Crystal, Space group, Functional, Result
intermetallic Zn8Sn, "I4/mmm, #139", optB88-vdW, D(E) averaged from about 0.2 eV below to about 0.2 eV above EF 0.285 states/eV per atom
Bi2Ge2O7, C2/m, mTASK, hole effective mass mh* harmonically averaged over directions 1.194 m_e; median optical transition energy E_med 8.714 eV
Mg2Hf2SnO8 (magnesium hafnium tin oxide), "C2/m, #12", r²SCAN, electron effective mass 0.46 m_e
Na3GaI4 (sodium gallium iodide), "I4/mmm, #139", r²SCAN, electron effective mass 0.30 m_e